First-principles data

We ran r2SCAN ΔSCF on r2SCAN+rVV10 geometries on an O atom (bonded to Mo, and to La of the surface) of intact adsorbed MoO2Cl2 on (0001) face of hexagonal-phase La₂O₃ after hydroxylation, with OH at an areal density of 10.0 nm⁻² (adsorbate coverage of 0.83 per nm²) (remark: not checked against measurements; one of several forms of this termination; the surface is metastable, as it has a lower form; partly dissociated, with a bond stretched by over 18%; a bond of the surface opens) and found that its initial-state part of the O 1s shift (relative to O bonded to Mo in gaseous MoO2Cl2) is -2.70 eV. When an O atom (in C12H14O3Y; bonded to O and C; one of 2 alike) of the adsorbed product of the step O-Y(MeCp)2* + O3 → O-Y(MeCp)(MeCpO3)* (earlier: Y(MeCp)3 binds at O-H and loses MeCp as MeCpH) on (101) face of alpha-cristobalite SiO₂ carrying 4.9 hydroxyls per square nanometre as single silanols (adsorbate coverage of 0.61 per nm²) is calculated with r2SCAN ΔSCF on r2SCAN+rVV10 geometries (remark: not checked against measurements; the product may have lower forms), the initial-state part of the O 1s shift (relative to O bonded to O in gaseous O3) is -1.16 eV. When an O atom (bonded to 3 Zr at 2.05 to 2.11 Å; 2.3 Å from the defect's centre; 1.6 Å into the amorphous ZrO2 from the interface) at an O vacancy (charge -1; spin moment 1 μB; 1.9 Å into the amorphous ZrO2 from the interface) in a stack of ZrO₂ on Al₂O₃ (both amorphous) is calculated with PBEsol ΔSCF on HSE06 geometries (remark: atoms' shifts narrowly missed their lab check; one small model of the interface), the initial-state part of the O 1s shift (relative to the same atom without the defect) is -0.01 eV and the final-state (screening) part of the O 1s shift (relative to the same atom without the defect) is -0.23 eV. When an O atom (in CH3AlClO3; bonded to H and O; accepting an H bond from O, donating an H bond to Cl) of the adsorbed product of the step O-AlMeCl* + O3 → O-AlCl(CH2-OOOH)* (earlier: AlMe2Cl monomer binds at O-H and loses Me as CH4) on hydroxylated α-Al2O3(0001), with 15.3 bridging OH per nm² (coverage 0.73 per nm²) is calculated with r2SCAN ΔSCF on r2SCAN+rVV10 geometries (remark: not checked against measurements; the product may have lower forms), the initial-state part of the O 1s shift (relative to O bonded to O in gaseous O3) is -2.69 eV. We ran PBEsol ΔSCF on HSE06 geometries on an O atom (bonded to 2 Si at 1.63 Å with an angle of 131°; 2.2 Å from the defect's centre; 0.8 Å into the 4H-SiC from the interface) at a Si vacancy (charge -1; spin moment 1 μB; 2.2 Å into the 4H-SiC from the interface) in a stack of SiO₂/4H-SiC(112̄0) stack (remark: atoms' shifts narrowly missed their lab check; one small model of the interface; includes a wider rearrangement of the stack; atoms move off their sites; includes this model's interface dipole) and found that its initial-state part of the O 1s shift (relative to the mean line inside the amorphous SiO2 without the defect) is -0.41 eV and its final-state (screening) part of the O 1s shift (relative to the mean line inside the amorphous SiO2 without the defect) is -0.95 eV. We ran r2SCAN ΔSCF on r2SCAN+rVV10 geometries on an O atom (bonded to Mo) of intact adsorbed MoOCl4 on adsorbate-free Rh(111) (adsorbate coverage of 1.01 per nm²) (remark: not checked against measurements; at best metastable, as a reacted form is lower) and found that its initial-state part of the O 1s shift (relative to O bonded to Mo in gaseous MoOCl4, after adding the adsorbate-free surface's work function) is -1.32 eV. When an O atom (bonded to 2 Si at 1.63 to 1.66 Å with an angle of 130°; 3.4 Å from the defect's centre; 0.8 Å into the amorphous SiO2 from the interface) at a Si dangling bond (backed by three Si) (charge 0; spin moment 1 μB; 0.8 Å into the Si0.75Ge0.25 from the interface) in a stack of SiO2 on Si0.75Ge0.25(001) strained to Si is calculated with PBEsol ΔSCF on HSE06 geometries (remark: atoms' shifts narrowly missed their lab check; one small model of the interface; the alloy is an ordered stand-in), the initial-state part of the O 1s shift (relative to the mean line inside the amorphous SiO2 without the defect) is -0.07 eV and the final-state (screening) part of the O 1s shift (relative to the mean line inside the amorphous SiO2 without the defect) is -1.07 eV. We ran r2SCAN ΔSCF on r2SCAN+rVV10 geometries on an O atom (bonded to C; O-C 1.14 Å) of intact adsorbed Ni(CO)4 on adsorbate-free Cu(111) (adsorbate coverage of 1.14 per nm²) (remark: not checked against measurements) and found that its initial-state part of the O 1s shift (relative to O bonded to C in gaseous Ni(CO)4, after adding the adsorbate-free surface's work function) is 0.57 eV. We ran r2SCAN ΔSCF on r2SCAN+rVV10 geometries on a surface O atom (bonded to H and 2 Zn; accepting an H bond from O; 0.2 Å above the adsorbate-free surface's top heavy atom) beside the adsorbed product of the step O-H* + In(NMe2)3 → O-In(NMe2)2* + HNMe2 on hydroxylated wz-ZnO(0001) (5.6 μ-OH nm⁻²) (adsorbate coverage of 0.92 per nm²) (remark: its lab check passed, but had no case like this; the slab has an unscreened polarization field; the slab's own field lowers the top's lines by roughly 0.2 eV against the substrate's; the product may have lower forms) and found that its initial-state part of the O 1s shift (relative to the substrate's own line) is 0.26 eV. We ran r2SCAN ΔSCF on r2SCAN+rVV10 geometries on an O atom (bonded to H and O, and to Si of the surface) of intact adsorbed H2O2 on bare β-Si3N4(0001) (coverage 0.67 per nm²) (remark: not checked against measurements; the surface is metastable, as it has a lower form; at best metastable, as a reacted form is lower) and found that its initial-state part of the O 1s shift (relative to O bonded to H and O in gaseous H2O2) is 2.97 eV. We ran r2SCAN ΔSCF on r2SCAN+rVV10 geometries on an O atom (bonded to Mo, and to Zn of the surface; one of 2 alike) of intact adsorbed MoO2Cl2 on bare zinc-blende ZnS(110) (adsorbate coverage of 0.82 per nm²) (remark: not checked against measurements) and found that its initial-state part of the O 1s shift (relative to O bonded to Mo in gaseous MoO2Cl2) is 0.49 eV. When an O atom (in ClMoO2; bonded to Mo) of reacted MoO2Cl2 (split into ClMoO2 (on O and Y) and Cl (on Y)) on bixbyite-phase Y₂O₃ (111) surface after fluorination (3.1 × 10¹⁴ bridging F atoms/cm²) (adsorbate coverage of 0.52 per nm²) is calculated with r2SCAN ΔSCF on r2SCAN+rVV10 geometries (remark: not checked against measurements; other products may be lower), the initial-state part of the O 1s shift (relative to O bonded to Mo in gaseous MoO2Cl2) is -0.89 eV. When an O atom (bonded to Ru; one of 2 alike) of intact adsorbed RuO4 on hydroxyl-terminated monoclinic HfO₂ (1̄11) (terminal OH: 2.3 nm⁻², bridging OH: 2.3 nm⁻², H₂O: 2.3 nm⁻²) (adsorbate coverage of 0.76 per nm²) is calculated with r2SCAN ΔSCF on r2SCAN+rVV10 geometries (remark: not checked against measurements; a bond of the surface opens), the initial-state part of the O 1s shift (relative to O bonded to Ru in gaseous RuO4) is -0.84 eV.